Computed values

Compound & Symmetry & System & Theory & Result & experimental value \\
\hline
NaCl-type strontium telluride & - & - & DFT-r2SCAN & lattice constant a 6.710 Å; density 4.731 g/cm³; mean distance to the nearest neighbour 3.355 Å; mean distance from Te to its 6 nearest neighbours 3.355 Å & a = 6.66 Å (cF8), density 4.83 g/cm³ (rock-salt) \\
rhombohedral CaLaAsSe & No. 160 & - & DFT-r2SCAN & lattice constant a 4.333 Å; lattice constant c 20.95 Å; density 4.868 g/cm³; mean distance to the nearest neighbour 3.015 Å & - \\
MgCu4Sn-type MgYNi4 & - & - & DFT-PBEsol & lattice constant a 6.905 Å; density 7.020 g/cm³; mean distance to the nearest neighbour 2.567 Å & a = 7.023 Å (C15b, 298 K, phase in as-cast multiphase alloy, some Cu on Ni sites, XRD Rietveld refinement) \\
tetragonal Li2SrSiO4 (lithium strontium orthosilicate) & No. 121 & - & DFT-HSE06 & lattice constant a 5.161 Å; lattice constant c 6.702 Å; density 3.601 g/cm³; mean distance to the nearest neighbour 1.844 Å & - \\
orthorhombic Sc2HfN2 & No. 71 & - & DFT-r2SCAN & lattice constant a 3.197 Å; lattice constant b 4.484 Å; lattice constant c 9.723 Å; density 7.063 g/cm³; mean distance to the nearest neighbour 2.213 Å & - \\
1T-manganese diselenide & - & +1.5% equibiaxial strain in (0001) & r2SCAN+rVV10 & lattice constant a 3.626 Å; lattice constant c 5.553 Å; density 5.591 g/cm³; mean distance to the nearest neighbour 2.499 Å; shortest distance from Se to its first shell of neighbours 2.499 Å; longest distance from Se to its first shell of neighbours 2.499 Å & - \\
K3ZnF6 & P-1 & - & DFT-r2SCAN & lattice constant a 5.982 Å; lattice constant b 6.000 Å; lattice constant c 6.248 Å; density 3.024 g/cm³; mean distance to the nearest neighbour 2.142 Å; shortest distance from F to its first shell of neighbours 1.931 Å & - \\
Zr2VN3 & C2/m & - & DFT-r2SCAN & lattice constant a 5.522 Å; lattice constant b 9.433 Å; lattice constant c 3.208 Å; density 6.724 g/cm³; mean distance to the nearest neighbour 2.228 Å; mean distance from V to its 6 nearest neighbours 2.237 Å & - \\